Simulation summary

r²SCAN predicts that tetragonal In<sub>5</sub>IrNa (space group P4/mmm) has a formation energy per atom of -0.24 eV per atom.
r²SCAN gives the (10-12) surface of La2GdO3 (space group P-3m1) a vacuum work function of 2.59 eV.
r²SCAN gives monoclinic N<sub>3</sub>Sr<sub>2</sub>V (space group C2/c) a formation energy per atom of -1.35 eV per atom.
r2SCAN+rVV10 gives the (110) surface plane of orthorhombic C<sub>8</sub>F<sub>4</sub>N<sub>2</sub> (space group P2<sub>1</sub>2<sub>1</sub>2<sub>1</sub>) a surface formation energy of 0.16 J m-2.
r2SCAN+rVV10 gives the (10-10) surface plane of hexagonal As<sub>2</sub>PtTh<sub>2</sub> (space group P6<sub>3</sub>/mmc) a surface formation energy of 1.60 J m-2.
r²SCAN gives orthorhombic GePd<sub>2</sub>Y (space group Pnma) a formation energy per atom of -0.94 eV per atom.
r²SCAN gives rhombohedral COSc<sub>2</sub> (space group R-3m) a volume-normalized absorption cross-section of a small spherical particle in water, averaged over λ = 400–700 nm of 13.6 μm² per μm³.
a learned potential, harmonic, on a structure that the potential relaxed and DFT didn't gives elpasolite K2NaScF6 (space group Fm-3m) a lowest Γ-point optical phonon frequency from a machine-learned potential (negative if imaginary) of -75 1/cm, a highest Γ-point phonon frequency without LO-TO splitting (machine-learning potential) of 552 1/cm, a MLIP-predicted frequency of the softest cell-doubling mode (negative for an unstable mode) of -72 1/cm, a frequency of the most unstable phonon mode with a machine-learned interatomic potential (negative, or 0 if all modes are stable) of -75 1/cm, a phonon ω<sub>max</sub> (MLIP) of 599 1/cm and an octahedral tilt mode frequency (machine-learned potential, negative if imaginary) of -75 1/cm.
r²SCAN predicts that cubic lanthanum zirconate (La<sub>2</sub>Zr<sub>2</sub>O<sub>7</sub>) (space group Fd-3m) has an incompressibility of 170 GPa. As measured, it has a bulk modulus of 171 GPa (pyrochlore, 298 K, value for fully dense material, ultrasonic pulse-echo).
r2SCANh gives monoclinic digallium tritelluride (Ga<sub>2</sub>Te<sub>3</sub>) (space group Cc) a calculated min. direct gap of 1.71 eV, a calculated E<sub>gap</sub> with SO coupling of 1.26 eV, a ρ<sub>calc</sub> of 5.43 g/cc and an energy relative to competing phases of -3 meV/atom. When Ga2Te3 (sphalerite, F-43m) is measured, the band gap is 1.35 eV (298 K). When Ga2Te3 (zinc blende, F-43m) is measured, the density is 5.57 g/cm³.
HSE06, on the structure from r2SCAN+rVV10 predicts that KSc5Se8 (space group C2/m) has a HSE06 electronic dielectric constant of 6.54.
r2SCAN+rVV10 gives the (01-1) surface plane of triclinic Bi<sub>3</sub>O<sub>7</sub>V (space group P-1) a surface formation energy of 0.61 J m-2.
r2SCAN+U with the gap of HSE06, with independent particles gives spinel mercury chromite a film extinction coefficient at 193 nm of 0.85 and a thin-film refractive index (n) at λ = 193 nm of 2.36.
r²SCAN gives monoclinic S<sub>2</sub>Sc<sub>5</sub>Se<sub>5</sub> (space group C2/m) a ρ<sub>calc</sub> of 4.44 g/cc, an energy relative to competing phases of 74 meV/atom, a cohesive energy E<sub>c</sub> of 5.19 eV per atom and a DOS at the Fermi level of 0.20 per eV per atom.
r2SCAN+rVV10 gives tetragonal GeIn<sub>2</sub>P<sub>4</sub>Zn (space group I-42m) a ρ<sub>calc</sub> of 4.53 g/cc, an energy relative to competing phases of 30 meV/atom and a cohesive energy E<sub>c</sub> of 3.44 eV per atom.
r²SCAN gives the (11-20) surface plane of 6H-perovskite Ba<sub>3</sub>Ir<sub>2</sub>MgO<sub>9</sub> a surface formation energy of 0.97 J m-2.